DFT results

We ran DFT-LDA on the (100) surface of tetragonal ZrOS in P4/nmm (7.2 Å film) and found that its E_vac − E_VBM is 6.19 eV.
When the tetragonal thorium oxysulfide (100) surface in P4/nmm (3.9 Å film) is calculated with TPSS, the E_vac − E_VBM is 6.56 eV.
When cubic MoNiSi in F4̄3m is calculated with PBE+rVV10L, the calculated Eg is 0.00 eV.
We ran HSE06 hybrid DFT on the neutral V_Al defect in rhombohedral AlCuO₆Ti₂ in R3 (40-atom cell) and found that its calculated largest energy gap near the Fermi level is 0.976 eV, its calculated E_gap (HOMO-LUMO) is 0.829 eV, its total spin magnetic moment of the cell is 3 Bohr magnetons and its maximum atom-resolved spin moment is 0.786 Bohr magnetons.
When the orthorhombic perovskite barium zirconium sulfide (100) surface (10.6 Å film) is calculated with GGA-PBEsol, the E_vac − E_VBM is 5.82 eV.
When tetragonal HfN₄Zr₂ in I4̄2d is calculated with GGA-PBEsol, the ΔEf is -1.44 eV/atom.
We ran r2SCAN meta-GGA on trigonal AsIn₂P in P3m1 and found that its lattice parameter a is 4.237 angstrom and its lattice constant c is 6.966 angstrom.
We ran GGA-PBEsol on the monoclinic CsO₂Sb (001) surface in C2/c (7.1 Å film) and found that its calculated Eg is 2.44 eV.
We ran r²SCAN+D3(BJ) on an isolated sheet of monoclinic Ga₃In₃Se₅Te in Cm (1 layer) (remark: doubtful) and found that its orientationally averaged effective hole mass (harmonic average) is 6.067 m0.
When hexagonal CdPt₂Sn in P6̄m2 is calculated with r2SCAN meta-GGA, the DOS within ~0.2 eV of EF is 0.344 states/eV per atom and the average band velocity magnitude at EF is 8.293 10⁵ m/s.
When the monoclinic Ge₂NiRu (100) surface in P2₁ (4.8 Å film) is calculated with PET-OMat-S (machine-learned potential), the γ_surf is 1.32 J/m².
When a (111)-cut slab of HfIr₃ (about 9 Å thick, with Zr for the outermost Hf) is calculated with DFT-LDA, the DOS within ~0.2 eV of EF is 1.095 states/eV per atom.